Calculated properties

compound	system	theory	remark	vibration frequency of the softest of the three argon modes in a static host [1/cm]	Ar vibrational frequency (host atoms fixed, middle of three modes) [1/cm]	Ar vib. freq. (highest of 3, fixed host) [1/cm]
added argon atom in amorphous WSi2	in one cell, at the most stable site, with nearby atoms Si 2.72, Si 2.78, Si 2.86, Si 2.92, Si 3.05, Si 3.13, Si 3.37, W 3.37, Si 3.40, Si 3.42, Si 3.43, W 3.44, W 3.63, W 3.70, W 3.72, W 3.73, W 4.07, W 4.19 Å away	r2SCAN meta-GGA	a most stable site has a host atom moved to another place, and a lower one may have been missed; a learned potential made the glass	165	186	283